When ordered AlP0.5Sb0.5 (P-4m2) is calculated with DFT-PBEsol, the energy of formation is -0.28 eV per atom.

We ran PBE+U on cobaltous oxide (CoO) (R3m) (-3% biaxial strain in the (0001) plane, other dimensions held) and found that its largest spin moment on one atom is 2.513 μB. When unstrained CoO (rock salt, Fm-3m) is measured, the ordered moment is 3.8 μB (for Co).

When lanthanum copper oxysulfide (LaCuOS) (P4/nmm) (-3% uniaxial strain along [110]) is calculated with DFT-PBEsol, the calculated band gap is 1.57 eV. In the lab, unstrained LaCuOS (P4/nmm) shows a band gap of 3.1 eV (298 K).

We ran DFT-PBEsol on Hf2N4NbTi (R3m) (-2% biaxial strain in the (0001) plane) and found that its volume is 10.4 Å³ per atom.

We ran DFT-PBE on ordered Cd0.75Zn0.25Se (P-43m) (on the lattice of Cd3ZnS4) and found that its mean distance to the nearest neighbour is 2.452 Å and its mean distance from the Se site to its 4 nearest neighbours is 2.517 Å.

We ran DFT-PBE on HfSnTe4 (I-4) (-1.2% biaxial strain in the (001) plane) (remark: doubtful: the gap is so narrow that the bands may be inverted) and found that its mean electron mass is 0.58 electron masses.

We ran PBE0 on HfPtSn (F-43m) and found that its calculated band gap is 1.90 eV.

We ran DFT-PBEsol on IrW (P4/mmm) and found that its density of states within about 0.2 eV of the Fermi level is 0.445 states/eV per atom and its mean Fermi velocity is 7.727 10⁵ m/s.